First-principles data

formula & symmetry & theory & calculated electronic band gap [eV] \\
\hline
Cs$_{2}$HSeI & P2$_{1}$/m & DFT-PBEsol & 3.03 \\